DFT results

- amorphous InGaZnO4 of low density (5.53 g/cm³), O atom (bonded to 1 In, 1 Ga and 1 Zn at 1.82 to 2.16 Å), defect-free, quenched sample 7: LAK on r2SCAN geometries (remark: such values missed their lab check; a learned potential made the glass) quadrupole coupling C_Q of ¹⁷O 4.98 MHz